Calculated properties

1. Sc-Rh-Pt compound ScRh2Pt in P4/mmm, substitutional Hf on the Sc site, 1 in 8: PBEsol energy of substitution -0.47 eV
2. lutetium cobalt boride LuCo3B2 in P6/mmm, substitutional Y on the Lu site, 1 in 6: HSE06 energy of substitution 0.16 eV
3. calcium nickel silicide CaNiSi2 in C2/c, substitutional Pb on the Si site (4-fold site), 1 in 16: PET-OMat-S (machine-learned potential) energy of substitution 1.84 eV
4. Ta-Ir-Cu compound TaIrCu4 in F-43m, substitutional Li on the Cu site, 1 in 16: r2SCAN energy of substitution -0.13 eV